Simulation summary

orthorhombic Ca3AlP3 [Cmce] / DFT-r2SCAN / energy of formation -1.25 eV per atom
triclinic CaZn26OS26 [P1] / DFT-r2SCAN / net moment 0.00 μB per atom
monoclinic MgAu8(001) surface [C2/m] / RPBE / adsorption energy of O by RPBE 2.81 eV
monoclinic PbP2O7 [P21] / DFT-HSE06 / computed band gap 3.78 eV
orthorhombic NaNi3O6 [Cmcm] / r²SCAN+U / volume 11.5 Å³ per atom
tetragonal LaN2(101) surface [I4/mcm] / DFT-PBE (remark: perhaps lowered by a distortion) / surface energy 0.17 J/m²
orthorhombic BaMgH4 [Cmcm] / DFT-HSE06 / computed band gap 3.28 eV
orthorhombic SmCoGe2 [Cmcm] / DFT-r2SCAN / density 8.18 g/cm³ / energy above competing phases -12 meV/atom / states at Fermi level 0.44 per eV per atom
Nb3B2 [P4/mbm], (100) surface / DFT-PBE / work function 3.85 eV [expt.: Nb3B2 (P4/mbm): work function = 3.37 eV (298 K)]
Ba2CeO4 [Pbam] / the study of doping limits (r²SCAN, against HSE06's band edges) / p-type doping limit above the valence-band top 1.03 eV / n-type doping limit below the conduction-band bottom -0.29 eV
rhombohedral Er4Pt3(10-11) surface [R-3m] / DFT-r2SCAN / surface energy 1.20 J/m²
trigonal LiY2CCl2 [P-3m1], face: (0 0 1) / DFT-r2SCAN / share of the equilibrium shape on {0001} 41 %
Rb2AlBO4 [F-43m] / DFT-r2SCAN / energy of formation -2.52 eV per atom
monovacancy in HfO2 (polar phase, CN = 4 site, Δμ(O) = −4.13 eV) / r²SCAN (Freysoldt) / relaxation energy of the first electron 1.16 eV / binding energy 0.000 eV
tetragonal LaRhP(110) surface [I41md] / r²SCAN+rVV10 / work function 3.48 eV
O in 7 µm of silicon, doped to 5.5e14 cm⁻³ / PBE plus HSE06's difference at one k-point, with HSE06 band edges / first level above the valence edge 0.838 eV / last level's depth under the conduction edge 0.317 eV
orthorhombic cupric chromate [Cmcm] / r²SCAN+U / energy of formation -1.36 eV per atom
cubic PtZn(211) surface [Pm-3m] / DFT-r2SCAN / work function 4.78 eV
GaInAs2 at +1% strain / DFT-PBEsol / energy above the binaries 20.0 meV per atom
Al3GaP4 on GaP at +1.4% strain, anion first / DFT-PBEsol / size of the barrier's strain 0.954 %
YGG garnet / mBJ / computed excess of the least direct gap over the band gap in mBJ 0.00 eV
orthorhombic Po2O3(SO4) [Pmn21] / DFT-r2SCAN / energy of formation -1.28 eV per atom
monoclinic Cd4PCl5 [C2/m] / r²SCAN+rVV10 / volume 23.5 Å³ per atom
orthorhombic nickel digermanide [Cmce] / DFT-PBEsol / density 7.70 g/cm³ / states at Fermi level 0.38 per eV per atom